Calculated properties

Ge(100)-(2×1):H with one H per dimer atom, etch step (*Ge)2(*GeH)Ge• + Br2(g) → (*Ge)2(*GeH)GeBr + Br(g) (the dangling bond taking Br from Br2), A_cell = 1.28 nm² by rev-vdW-DF2//r²SCAN+rVV10 (remark: not checked against measurements; other bonds change too) => desorption energy of the gaseous product 1.33 eV